DFT results

Zr5Ge4 [P21/c] by r2SCAN => net moment 0.00 μB/atom
trigonal As1 In2 Te1 [P-3m1, #164] by HSE06 => calculated band gap 0.76 eV
tetragonal Cu1 Ga4 Nb1 Ti1 Zn1 [P4/mmm, #123], H in an interstitial position (H_i) by r2SCAN => binding energy of one added H atom -0.87 eV, volume that one added H atom takes up 3.5 Å³, change of the cell's net moment with one H atom added 0.00 μB
orthorhombic ordered In0.2Al0.8N(010) surface [Cmc21, #36] by r2SCAN => ionization energy 5.49 eV
inverse perovskite Sr3PbN(111) surface by r2SCAN => surface energy 0.69 J/m2
orthorhombic ordered In0.5Al0.5N [Pna21, #33] by derived from a search for surface states (r²SCAN) (remark: may differ on a face or cut of like energy) => share of the crystal's semilocal gap that the face keeps 66 %
triclinic Cu3Ta2O8 (copper tantalum oxide) [P-1, #2] by r²SCAN+U+rVV10 => net moment 0.00 μB/atom
Cu7Ag [Pmmm] by r2SCAN => energy of formation 0.05 eV/atom